Simulation summary

Formula & Space group & Case & Functional & Remark & Result \\
\hline
Cu$_{5}$Ge & R32 & +2.4% biaxial strain in the (0001) plane, other dimensions held & PBEsol & without LO-TO splitting & highest-frequency Γ mode without LO–TO splitting 231 cm⁻¹ \\
Sr$_{4}$MgAsP$_{7}$ & Cm & - & r2SCAN & - & mean electronic dielectric constant ε$_{∞}$ 7.948; static refractive index n(0) averaged over directions 2.819 \\
BeMg$_{3}$O$_{4}$ & I$\bar{4}$2m & - & MACE-MPA-0 (machine-learned potential) & - & lowest zone-center optical phonon frequency (negative if imaginary) 267.3 cm⁻¹ \\
Hf$_{2}$ZrGa$_{3}$Al$_{6}$ & Fmmm & - & MS2 & doubtful: it includes the strain energy of another functional's geometry & heat of formation -0.48 eV per atom \\
Hf2WAl3 & R-3m & - & r2SCAN+SOC & - & V/N 17.4 Å3/atom \\
In4Sn2SeS & I-4 & - & PET-OMAD-S (machine-learned potential) & - & compression modulus 40 GPa \\
ZrPd$_{2}$Sn & P6$_{3}$/mmc & - & PET-OMAD-S (machine-learned potential) & - & compression modulus 145 GPa \\
K$_{2}$Mg$_{3}$SiP$_{4}$ & C222 & - & r2SCAN & - & lattice parameter along the a axis 5.899 Å; b-axis lattice constant 13.87 Å; unit-cell parameter c 5.910 Å; mass density 2.081 g/cm³; average nearest-neighbor distance ⟨d$_{NN}$⟩ 2.616 Å \\